First-principles data

aqueous species Cu(C10H8N2)(H2O)2⁺, distorted tetrahedral, singlet, ligand bound by 2 ring N; ligand, in any protonation state: 2,2′-bipyridine by ωB97M-V/SMD//B3LYP-D4 with no outer waters -> Cu IAO atomic charge 0.75 e, intrinsic atomic orbital charge on the 2,2′-bipyridine ligand 0.13 e, IAO group charge averaged over the water ligands 0.06 e, q_IAO(most positive H) 0.428 e